Formula & Space group & Case & Functional & Remark & Result \\
\hline
α-quartz SiO2 & P3221 & vacancy of Si, charge -3, spin 1/2, about C1 symmetry, nucleus: O with 2 Si at 1.59 to 1.65 Å, 4.97 Å from the atom with the most spin & DD-PBE0 on HSE06 geometries & HSE06, which gave the structure, may spread the hole too far & ¹⁷O Fermi contact term -7.12 MHz; axial component of the ¹⁷O hyperfine tensor, (A∥ − A_iso)/2 -1.26 MHz; ¹⁷O NQCC -5.49 MHz; net unpaired spin inside the atomic Voronoi polyhedron 0.006 electrons \\
m-hafnium(IV) oxide & - & Cr substitutional on Hf (Cr_Hf), charge +2, spin 1, about C1 symmetry, nucleus: O with 1 Cr at 1.65 Å and 2 Hf at 2.30 to 2.81 Å, 1.65 Å from the atom with the most spin & r2SCAN on HSE06 geometries & a lower, rearranged state exists; in a test radical the isotropic part was over 25% off the all-electron value & ¹⁷O Fermi contact term 0.45 MHz; axial component of the ¹⁷O hyperfine tensor, (A∥ − A_iso)/2 5.60 MHz \\